Simulation summary

compound, symmetry, system, method, result
TaMo3S8, P-6m2, -, PBE+D3(BJ), D(E) averaged from about 0.4 eV below to about 0.4 eV above E_F 0.173 states/eV per atom
GeC3Si12, Pm, -, DFT (PBE), D(E) averaged from about 0.4 eV below to about 0.4 eV above E_F 0.119 states/eV per atom
hafnium zirconium nitride (Hf5ZrN6), P2/m, "Cl at the N position (site 2 of 4), substitution level 1/12", DFT (PBEsol), D(E) averaged from about 0.4 eV below to about 0.4 eV above E_F 0.308 states/eV per atom
Ni3Si, P4/mmm, "neutral Ni vacancy (site 2 of 2), under +2% of biaxial strain in the (001) plane, 32-atom cell", DFT (PBE), D(E) averaged from about 0.4 eV below to about 0.4 eV above E_F 0.562 states/eV per atom
rutile vanadium(IV) oxide, -, "neutral vanadium vacancy, simulation box of 24 atoms", DFT (PBE), D(E) averaged from about 0.4 eV below to about 0.4 eV above E_F 0.300 states/eV per atom; spin polarization near E_F 65.19 %; total spin magnetic moment of the cell 2.995 μ_B; maximum atom-resolved spin moment 0.842 μ_B
Ba2TaSnO6, Fm-3m, -, DFT (PBEsol), D(E) averaged from about 0.4 eV below to about 0.4 eV above E_F 0.173 states/eV per atom; VRH shear modulus G 67.55 GPa; Young's modulus (Voigt–Reuss–Hill average) 174.7 GPa; maximum zone-centre vibrational frequency of the computational cell 756.5 cm-1; Poisson's ratio from the Hill-averaged bulk and shear moduli 0.293; polycrystalline longitudinal sound velocity 5.562 km/s
Y-Pb compound Y5Pb3, P63/mcm, -, r2SCAN meta-GGA, D(E) averaged from about 0.4 eV below to about 0.4 eV above E_F 0.558 states/eV per atom
TaWS2Se2, P3m1, "neutral Ta vacancy, simulation box of 24 atoms", r2SCAN meta-GGA, D(E) averaged from about 0.4 eV below to about 0.4 eV above E_F 0.246 states/eV per atom
CaAg, Cmcm, "neutral Ag vacancy, 24-atom cell", DFT (PBEsol), D(E) averaged from about 0.4 eV below to about 0.4 eV above E_F 0.572 states/eV per atom
Ta-Re compound TaRe, Cmmm, "Hf at the Ta position, substitution level 1/16", DFT (PBE), D(E) averaged from about 0.4 eV below to about 0.4 eV above E_F 0.498 states/eV per atom
PtPd3Te4Se4, P3m1, -, DFT (PBE), D(E) averaged from about 0.4 eV below to about 0.4 eV above E_F 0.412 states/eV per atom
La-Sc-Tl compound La2ScTl9, P-3m1, -, PW91, D(E) averaged from about 0.4 eV below to about 0.4 eV above E_F 0.576 states/eV per atom